Ag17CuIn9Al9O36 (P3m1)
functional: r2SCANh
calculated E_g^SOC: 1.77 eV
density ρ: 6.82 g/cm^3
signed distance to the hull of all other phases (positive above): 108 meV atom⁻¹

Li₂NiMn(PO₄)₂ (P2₁/m)
functional: r2SCAN+U
volume: 10.3 Å^3/atom

ordered In₀.₂Al₀.₈Sb (100) (Imm2)
functional: DFT (r2SCAN)
remark: on (100), N next to Al, H to Sb
NH₃ dissociation barrier relative to the adsorbed molecule at the r2SCAN level: 1.40 eV
r²SCAN co-adsorption energy of adjacent NH₃ fragments: -0.53 eV
energy of the NH₃ dissociation transition state with the r2SCAN functional: -0.095 eV

CuGaTeS (I2₁2₁2₁)
functional: hybrid DFT (HSE06)
calculated minimum direct band gap: 1.32 eV
calculated E_g^SOC: 1.18 eV

Sr₃Ni₂Ga₃ (010) (Cmcm)
functional: RPBE
DFT-RPBE adsorption energy E_ads of H: -0.35 eV
RPBE-calculated adsorption energy E_ads for OH: -1.61 eV
RPBE ΔΔE_ads (H − OH): 1.25 eV

Be₇HgSn₈Sb₁₆ (I-4)
functional: HSEsol
volume: 27.9 Å^3/atom

MnGa₂ (1-10) (P-1)
functional: DFT (r2SCAN)
surface energy σ: 0.87 J/m2

Li₂CdSiTe₄ (I-42m)
functional: the study of doping limits (r2SCAN, against HSE06's band edges)
n-type doping limit below the conduction band minimum: 0.80 eV
E_F − E_V at the p-type doping limit: 0.71 eV

Ti3AlC2 (P63/mmc), dilute Si solute
functional: DFT-PBEsol
enthalpy of solution of Si substituting for C: 1.72 eV
solution energy of Si on the C site at saturation: 3.22 eV
volume change per Si atom substituting for C: 11.6 Å3

ScNi₃Ga₂ (P6₃/mmc)
functional: DFT (r2SCAN)
enthalpy of formation: -0.56 eV atom⁻¹

ordered Ta₀.₅Nb₂.₅C₂ (C2/m)
functional: r2SCAN+rVV10
G: 142 GPa
modulus of elasticity: 360 GPa

MnGa₄O₈ (C2/m)
functional: hybrid DFT (HSE06)
calculated minimum direct band gap: 3.54 eV

Ba₃OSe₂ (C2/c)
functional: r2SCAN+rVV10
incompressibility: 38 GPa

zirconium tungstate (ZrW₂O₈) (P-3m1)
functional: hybrid DFT (HSE06)
calculated band gap: 4.96 eV
experiment: ZrW2O8 (P213): band gap 4.0 eV (powder)

Hf₂ReCu (331) (Fm-3m)
functional: DFT (r2SCAN)
surface energy σ: 2.24 J/m2

MgCd3Te4 (P-43m), P on Te's site
functional: the study of a defect (r2SCAN+rVV10, against HSE06's band edges, with one trapped carrier's self-interaction removed)
energy of formation of the defect with the Fermi energy at the gap centre, in the growth limit that favours it: 0.64 eV

Re₃B (Cmcm)
functional: DFT (r2SCAN)
density ρ: 19.21 g/cm^3
signed distance to the hull of all other phases (positive above): -24 meV atom⁻¹
cohesive energy: 7.31 eV atom⁻¹
total DOS at the Fermi energy: 0.53 per eV per atom
experiment: density 19.4 g/cm³

TbNiZn (20-21) (P-62m), ISPIN = 1
functional: DFT (r2SCAN)
surface energy σ: 1.33 J/m2

Sr₇Cu₈MgO₁₆ (C2/m)
functional: r2SCAN+U
highest magnetic moment on any atom: 0.54 μB
spontaneous magnetization: 0.00 T

CaS₃O₁₀ (P2₁/c)
functional: DFT (r2SCAN)
incompressibility: 31 GPa

Ga₁₄AlVO₂₄ (P1)
functional: DFT (r2SCAN)
volume: 10.5 Å^3/atom

Sc₂BiTe (100) (Pbcm)
functional: DFT (r2SCAN)
surface energy σ: 0.77 J/m2

BiPd2Te3 (P-3m1)
functional: r2SCAN+rVV10
volume: 25.1 Å^3/atom

Ti₂ZnGa₃ (131) (Cmmm)
functional: DFT (r2SCAN)
E_vac − E_F: 4.41 eV